1. monoclinic CoC4N2H8O4 in C2/m, two-dimensional (2D) nanosheet, 1 layer: r2SCAN+D3(BJ) ionization energy 4.8 eV
2. trigonal Cd6SSe7Zn2 in P3m1: LDA calculated widest gap near the Fermi level 0.395 eV, calculated gap between filled and empty levels 0.395 eV
3. orthorhombic AlGaS3 in Cmc2_1: LDA mean electron mass 0.45 m_e
4. orthorhombic DyRu2Si2 in Fmmm: PBEsol lattice constant a 5.845 Å, lattice constant b 5.846 Å, lattice constant c 9.518 Å, density 8.594 g/cm³, mean distance to the nearest neighbour 2.516 Å, mean distance from Ru to its 4 nearest neighbours 2.357 Å